DFT results

Formula  System  Functional  Remark  Solute binding energy relative to a substitutional site in bulk RuAl, negative if bound [eV]
RuAl (CsCl prototype), Σ5 (310)[001] symmetric tilt GB, Cu on Al site  substituting for Al 2.0 Å from the boundary plane, one solute atom per 0.84 nm²  DFT (r2SCAN)  not checked against measurements  -0.62